Ge1 Li2 Pb1 S4 (No. 121), temperature: 600, bands: hse06, carriers: holes, doping: 19 | strained cells' stresses (r2SCAN+rVV10) | longitudinal modulus, as AMSET was given it 79 GPa
K2 Pd1 Se2 (No. 71) | strained cells' stresses (r2SCAN+rVV10) | longitudinal modulus, as AMSET was given it 58 GPa
Ag1 Ga1 Mg2 S4 (No. 31), temperature: 600, bands: hse06, carriers: holes, doping: 19 | strained cells' stresses (r2SCAN) | longitudinal modulus, as AMSET was given it 90 GPa
ordered Cd0.5Zn0.5GeP2 (No. 82), temperature: 300, carriers: holes, doping: 19 | DFT (r2SCAN) | longitudinal modulus, as AMSET was given it 140 GPa